IrPtGe2 [No. 26] was studied in PET-OMat-S (machine-learned potential), where its atomic volume equals 16.4 Å³/atom.